Formula & Space group & System & Theory & Remark & Result \\
\hline
tetragonal IrCuZnGa(1 0 0) slab & I-4m2, tetragonal & 7.6 Å film & r2SCAN meta-GGA & - & mean nearest-neighbour (NN) spacing 2.512 Å; slab thickness between the outermost nuclei 6.246 Å; minimum interatomic distance 2.450 Å \\
orthorhombic CaLaNiCu(1 1 0) slab & Amm2, orthorhombic & 7.1 Å film & r2SCAN meta-GGA & - & mean nearest-neighbour (NN) spacing 2.656 Å; slab thickness between the outermost nuclei 5.861 Å; minimum interatomic distance 2.419 Å \\
BaSr2Au6 & - & (10-10) slab, about 7 Å thick ({11-20} on the underlying hexagonal axes), with Cu for the outermost Au & GGA-PBEsol & - & mean nearest-neighbour (NN) spacing 2.719 Å; vertical height h between the lowest and highest atoms 4.288 Å; nearest-neighbour distance from a substitution site to the rest of the slab 2.595 Å \\
cubic Ni4CuSe8(0 0 1) slab & F-43m, cubic & 4.9 Å film & r2SCAN meta-GGA & - & mean nearest-neighbour (NN) spacing 2.333 Å; slab thickness between the outermost nuclei 2.887 Å; minimum interatomic distance 2.331 Å \\
orthorhombic LaPt2Ge(0 0 1) slab & Pnma, orthorhombic & 8.8 Å film & r2SCAN meta-GGA & - & mean nearest-neighbour (NN) spacing 2.632 Å; slab thickness between the outermost nuclei 7.529 Å; minimum interatomic distance 2.467 Å \\
tetragonal HfTiCu3(1 0 0) slab & P4/nmm, tetragonal & 7.9 Å film & r2SCAN meta-GGA & - & mean nearest-neighbour (NN) spacing 2.555 Å; slab thickness between the outermost nuclei 6.351 Å; minimum interatomic distance 2.484 Å \\
orthorhombic Sc5AlN6(0 1 0) slab & Cmmm, orthorhombic & 6.6 Å film & r2SCAN meta-GGA & - & mean nearest-neighbour (NN) spacing 2.120 Å; slab thickness between the outermost nuclei 4.401 Å; minimum interatomic distance 2.021 Å \\
tetragonal Sc3Rh2Al(1 1 0) slab & P4/mmm, tetragonal & 9.1 Å film & r2SCAN meta-GGA & - & mean nearest-neighbour (NN) spacing 2.723 Å; slab thickness between the outermost nuclei 7.099 Å; minimum interatomic distance 2.600 Å \\
orthorhombic Ta8Pt(0 0 1) slab & Fmmm, orthorhombic & 6.8 Å film & r2SCAN meta-GGA & - & mean nearest-neighbour (NN) spacing 2.763 Å; slab thickness between the outermost nuclei 4.510 Å; minimum interatomic distance 2.756 Å \\
CoPd & P-3m1 & (10-10) surface, 9.1 Å film & r2SCAN meta-GGA & - & mean nearest-neighbour (NN) spacing 2.464 Å; slab thickness between the outermost nuclei 8.931 Å; minimum interatomic distance 2.331 Å \\
orthorhombic GaSBr & Pmn21, orthorhombic & two-dimensional crystal, 3 layers & r2SCAN+D3(BJ) & - & mean nearest-neighbour (NN) spacing 2.284 Å; vertical height h between the lowest and highest atoms 21.66 Å; avg. interlayer spacing 7.925 Å \\
hexagonal Ca2CuAl3(10-10) slab & P63/mmc, hexagonal & 9.7 Å film & r2SCAN meta-GGA & - & mean nearest-neighbour (NN) spacing 2.831 Å; slab thickness between the outermost nuclei 8.415 Å; minimum interatomic distance 2.647 Å \\
hexagonal Ca2Pd6Sb3(10-10) slab & P-62m, hexagonal & 19.7 Å film & r2SCAN meta-GGA & - & mean nearest-neighbour (NN) spacing 2.666 Å; slab thickness between the outermost nuclei 18.77 Å; minimum interatomic distance 2.513 Å \\
hexagonal Pt5Ni(10-10) slab & P-62m, hexagonal & 8.1 Å film & GGA-PBEsol & - & mean nearest-neighbour (NN) spacing 2.589 Å; slab thickness between the outermost nuclei 6.602 Å; minimum interatomic distance 2.565 Å \\
tetragonal FeRh5Pt4(1 0 1) slab & P4/mmm, tetragonal & 10.7 Å film & GGA-PBEsol & not the ground state & mean nearest-neighbour (NN) spacing 2.600 Å; slab thickness between the outermost nuclei 10.06 Å; minimum interatomic distance 2.481 Å \\
Pd6Sn2Si & - & (10-10) film, about 12 Å thick (on the ordered crystal's own axes), with Ni for the outermost Pd & GGA-PBEsol & - & mean nearest-neighbour (NN) spacing 2.494 Å; vertical height h between the lowest and highest atoms 10.12 Å; nearest-neighbour distance from a substitution site to the rest of the slab 2.365 Å \\
monoclinic Ta2Pt3S2Se8 & C2/m, monoclinic & two-dimensional crystal, 2 layers & r2SCAN+D3(BJ) & - & mean nearest-neighbour (NN) spacing 2.484 Å; vertical height h between the lowest and highest atoms 9.289 Å; avg. interlayer spacing 5.749 Å \\
trigonal SrLaZn2Si2(11-20) slab & P-3m1, trigonal & 10.5 Å film & r2SCAN meta-GGA & - & mean nearest-neighbour (NN) spacing 2.660 Å; slab thickness between the outermost nuclei 8.699 Å; minimum interatomic distance 2.347 Å \\
rhombohedral Sc2AsSe(11-20) slab & R-3m, rhombohedral & 3.8 Å film & r2SCAN meta-GGA & - & mean nearest-neighbour (NN) spacing 2.577 Å; slab thickness between the outermost nuclei 2.356 Å; minimum interatomic distance 2.571 Å \\
CaPt2AlSi & P4/nmm & (100) surface, 8.3 Å film & r2SCAN meta-GGA & - & mean nearest-neighbour (NN) spacing 2.550 Å; slab thickness between the outermost nuclei 6.530 Å; minimum interatomic distance 2.349 Å \\
HfNb2Si2 & - & (100) film, about 10 Å thick (on the ordered crystal's own axes), with Ta for the outermost Nb & GGA-PBEsol & - & mean nearest-neighbour (NN) spacing 2.552 Å; vertical height h between the lowest and highest atoms 8.690 Å; nearest-neighbour distance from a substitution site to the rest of the slab 2.541 Å \\
Ni3Te2Se4 & C2/m & (010) surface, 3.7 Å film & r2SCAN meta-GGA & - & mean nearest-neighbour (NN) spacing 2.247 Å; slab thickness between the outermost nuclei 2.377 Å; minimum interatomic distance 2.183 Å \\
tetragonal Nb2Rh2InSb(1 1 0) slab & I-42d, tetragonal & 8.7 Å film & r2SCAN meta-GGA & - & mean nearest-neighbour (NN) spacing 2.566 Å; slab thickness between the outermost nuclei 6.963 Å; minimum interatomic distance 2.478 Å \\
Tl2MnSnTe4 & I-42m & (100) surface, 8.4 Å film & HSE06 hybrid DFT & not the ground state & mean nearest-neighbour (NN) spacing 2.945 Å; slab thickness between the outermost nuclei 7.370 Å; minimum interatomic distance 2.735 Å \\